Computed values

BrF$_{5}$O$_{3}$Te (P2$_{1}$/c) by HSE06 -> theoretical band gap 4.14 eV
Cr$_{2}$CsSe$_{4}$ (P2/m), u: 7.5, double counting: fixed, bands: r2scan, kelvin: 600 by r2SCAN+DMFT at 600 K with U = 7.5 eV and a fixed double counting -> resistivity's change with a tenth of the assumed scattering rate 44 %, paramagnet's electronic thermal conductivity at 600 K by DMFT 4.0 W/(m K)
BiCaF$_{6}$Na (P3) by HSE06, with r2SCAN's spin-orbit correction -> theoretical band gap in the photodiode 5.37 eV
Al$_{10}$O$_{19}$Si$_{2}$ (Pm) by r2SCAN -> shear modulus 69 GPa, Young's modulus 176 GPa